DFT results

PBEsol+D3(BJ) gives InGa3P3Sb (space group P3m1) a lowest optical phonon at the zone centre (negative if imaginary) of 37.97 cm⁻¹.

SCAN predicts that Hg₃Mg₂SeTe₄ (space group R3m) (remark: doubtful: it includes the strain energy of another functional's geometry) has a formation energy of -0.48 eV per atom.

DFT (PBEsol) gives Sn2Si3Ge3 (space group Cm) a highest zone-centre vibration of the computed cell of 371.8 cm⁻¹ and an energy of mixing from SnSi3 and SnGe3 in the Imm2 structure of 11.26 meV/atom.

TPSS gives InZr₃ (space group Pm3̄n) a formation energy of -0.25 eV per atom.